Compound, Case, Functional, Remark, Result
4H-SiC (P63mc) doped with zinc to 3.0×10²¹ cm⁻³ (6.25% of the silicon sites), "ordered array of neutral impurities on hexagonal (h) sites, 4 nearest-neighbor C, pure host's r2SCAN lattice, local symmetry 3m, spin-orbit coupling neglected", LAK on r2SCAN geometries, "not checked against measurements; another form is close in energy, and other methods may prefer it; its carriers are neither clearly free nor bound; the valence band edge is ill-defined", "computed mean energy of the second-lowest minority-spin impurity band in the gap above the valence band edge 0.54 eV; computed bottom of the second-lowest minority-spin impurity band in the forbidden gap, referenced to the valence band top 0.03 eV; computed upper edge of the second-lowest minority-spin in-gap impurity band relative to the VBM 0.92 eV; fractional occupancy of the second-lowest impurity band in the band gap, minority spin 6 %; Zn weight of the second-lowest minority-spin in-gap impurity band 20 %; fraction of the second-lowest minority-spin in-gap impurity band localized on the neighbors of Zn 57 %"
Cl diffusion along the Σ7 (111) twist grain boundary in fcc Cu, -, DFT (PBEsol), the same calculation in r2SCAN missed its lab check, migration energy of the Cl–vacancy pair on Cu sites along [32̄1̄] 1.27 eV; migration energy of the Cl–vacancy pair on Cu sites along [145̄] 1.27 eV; diffusion barrier of the Cl interstitial or interstitialcy along [32̄1̄] 0.64 eV; diffusion barrier of the Cl interstitial or interstitialcy along [145̄] 0.64 eV
amorphous 1:3:6 indium-gallium-zinc oxide, "Zn atom (with a share of the trapped electrons; neighbours O at 1.92, 1.92 and 2.33 Å; nearest metal Zn at 2.45 Å; 4.58 Å from the defect) at interstitial H (charge -1; as a hydroxyl; nearest metals Zn at 2.4 Å, Ga at 2.4 Å, Zn at 2.5 Å, Zn at 2.6 Å and Ga at 2.6 Å)", LAK ΔSCF on r2SCAN geometries, "not checked against measurements; a learned potential made the glass; metals trap two of the electrons, and in HSE06 such forms are almost never as stable as charge +1; includes a lasting rearrangement of the glass; without the cell's charged background, about 0.2 eV higher per unit of positive charge", Zn 2p core-level binding energy shift relative to the Zn average in the defect-free film -0.10 eV
hydroxylated α-Al₂O₃(0001) surface with 15.3 bridging OH groups per nm², "I atom (bonded to In; accepting 2 H bonds from O; one of 3 alike) of intact adsorbed InI3, adsorbed at an areal density of 0.73/nm²", r2SCAN+rVV10, -, bond distance R(I–In) 2.84 Å; closest H···acceptor contact distance in hydrogen bonds received from O–H groups 2.66 Å; perpendicular height above the outermost heavy atom of the adsorbate-free substrate 3.0 Å
In-Zn-O in the amorphous phase (In:Zn at. ratio 1:2), "O atom (bonded to 4 Zn; 3.26 Å from the defect) at an O vacancy (charge +2; the missing O was bonded to 1 In and 3 Zn; nearest metals Zn at 2.3 Å, In at 2.4 Å, Zn at 2.8 Å, Zn at 2.9 Å and Zn at 3.0 Å)", r2SCAN meta-GGA, "not checked against measurements; a learned potential made the glass; without the cell's charged background, about 0.2 eV higher per unit of positive charge; with the core hole its sign may differ", initial-state O 1s core-level binding energy shift relative to the O average in the defect-free film 0.40 eV; initial-state ΔBE(O 1s) vs. the same atom without the defect 0.35 eV
MgZnO2 (Pmc21) with Ga on 6.25% of the Zn sites (1.3×10²¹ cm⁻³), "ordered alloy, periodic array of neutral dopants, at the undoped r2SCAN lattice, no spin-orbit coupling", HSE06 on r2SCAN geometries, not checked against measurements, "electron–dopant coupling strength (RMS matrix element × cell volume, Δk = 0.74 Å⁻¹, 1.26 eV from the CB edge) 54 eV Å³"
amorphous 3:2:1 indium-gallium-zinc oxide, "In atom (bonded to 6 O; 3.56 Å from the defect) at interstitial H (charge +1; as a hydroxyl; nearest metals In at 2.4 Å, In at 2.6 Å, Ga at 3.0 Å, In at 3.1 Å and In at 3.3 Å)", r2SCAN meta-GGA, "not checked against measurements; a learned potential made the glass; without the cell's charged background, about 0.2 eV higher per unit of positive charge; with the core hole its sign may differ", initial-state In 1s core-level binding energy shift relative to the In average in the defect-free film -0.58 eV; initial-state ΔBE(In 1s) vs. the same atom without the defect 0.04 eV
H₂O on Si-terminated Mo₃Si(110) with 17.7 O atoms per nm² preadsorbed, lateral cell area: 1.35 nm², optB88-vdW//rev-vdW-DF2, the same calculation in rev-vdW-DF2 missed its lab check on clean surfaces; the surface itself rearranges; the layer rearranges into a lower form than its reference; the layer has a lower arrangement that the search missed; may include a further rebuilding of the surface, adsorption energy (negative values indicate binding) -1.88 eV
amorphous 1:1:2 indium-gallium-zinc oxide, "O atom (bonded to 1 In, 1 Ga and 2 Zn at 1.89 to 2.23 Å), melt-quench model no. 8, without defects", HSE06 on r2SCAN geometries, such values missed their lab check; a learned potential made the glass, ¹⁷O quadrupole coupling C_Q (eQV_zz/h) -1.75 MHz
"Mn-doped InAs (F-43m, 5.6×10²⁰ cm⁻³, 3.12% of In sites substituted)", "neutral dopants in a periodic supercell, lattice constants fixed at the undoped r2SCAN+rVV10 values, without SOC", r2SCAN meta-GGA, not checked against measurements, "E_VBM − EF (pristine host, rigid bands, equal hole concentration) 0.182 eV; rigid-band DOS at EF of the host at the same p-type carrier concentration 4.7e+21 per eV per cm³"
cubic BAs, "interstitial Ti diffusion, path: the lowest for long-range travel, charge +1", r2SCAN meta-GGA, a change of spin could lower the barrier; not checked against measurements, "diffusion barrier 3.33 eV; migration volume (positive if pressure raises the barrier) 6.7 Å^3; rate of change of the diffusion barrier with equibiaxial tensile strain in the (001) plane, lowest value over orientations -99 meV/%; rate of change of the diffusion barrier with equibiaxial tensile strain in the (001) plane, highest value over orientations -72 meV/%; lowest (signed) strain coefficient of the migration energy among orientations, under uniaxial tension along [110] -123 meV/%; maximum strain derivative of the migration barrier over orientations, uniaxial stress along [110] (tensile strain positive) 52 meV/%"
thermal MoI₄–SiHCl₃–H₂ ABC ALD cycle for MoSi₂ on the Mo/Si-terminated (110) face of tetragonal MoSi₂, "doses: 10 Pa for 2 s then 100 Pa for 10 s then 100 Pa for 10 s, with 5 s purges", a mean-field microkinetic model on r2SCAN+rVV10//rev-vdW-DF2 (worse than guessing on published processes), this model missed its lab check; growth from the precursor alone may be false; some by-products' volatility is assumed, onset temperature of the ALD window in a scan from 50 to 400 °C 275 °C; high-temperature end of the ALD window for a scan from 50 to 400 °C 400 °C
uncovered (110) face of tantalum, "surface Ta atom (bonded to H and 10 Ta, and to Si of the adsorbate; 0.1 Å above the adsorbate-free surface's top heavy atom) beside reacted SiH(NMe2)3 (split into C6H18N3Si (on Ta) and H (on Ta)), adsorbed at an areal density of 0.81/nm²", r2SCAN ΔSCF on r2SCAN+rVV10 geometries, "its lab check passed, but had no case like this; other products may be lower", "Ta 4f7/2 BE (vs. EF, one-point calibration to experiment) 21.89 eV; Ta 4f7/2 binding energy shift relative to the substrate peak 0.32 eV; initial-state Ta 4f7/2 chemical shift referenced to the substrate signal 0.31 eV; relaxation contribution to the Ta 4f7/2 chemical shift with respect to the substrate peak 0.01 eV"
clean Cu₂O(111) surface, "ordered monolayer of the sulfonic acid C6H6O3S (R-SO3H → RSO3* + H*, R = phenyl, H* on a surface anion), coverage 4.84 molecules nm⁻², 3 per surface cell", BEEF-vdW on rev-vdW-DF2 geometries, "not checked against measurements; a non-stoichiometric surface may be more stable; not every molecule is bonded to the surface; protons moved, so the layer isn't quite the equation's product; includes a rearrangement of the surface", energy change per molecule on reaction of the gas with the uncoated surface (negative if energy is released) -1.58 eV
"hydroxylated monoclinic ZrO2(-111), with 4.5 bridging OH per nm²", "surface Zr atom (bonded to 6 O; 1.4 Å below the adsorbate-free surface's top heavy atom) beside intact adsorbed acetone, coverage 0.75 per nm²", r2SCAN+rVV10, a bond of the surface opens, shortest Zr–O bond length 1.98 Å; largest bond length d(Zr–O) 2.21 Å
reaction Al(N(CH3)2)3* + ZrCp2Cl2* → Al(N(CH3)2)3Cl* + ZrCp2Cl* on Al-terminated D023-ZrAl3(110), -, harmonic transition-state theory on optB88-vdW//rev-vdW-DF2, the same calculation in rev-vdW-DF2 missed its lab check on barriers, "log₁₀(k1/s⁻¹), forward step, per site with θ = 1 for each adsorbed reactant, T = 200 °C -0.6; log₁₀(k1/s⁻¹), forward step, per site with θ = 1 for each adsorbed reactant, T = 300 °C 1.7; log₁₀(k1/s⁻¹), forward step, per site with θ = 1 for each adsorbed reactant, T = 400 °C 3.2; base-10 logarithm of the per-site reverse rate constant in s⁻¹ at 300 °C and unit coverages 1.7"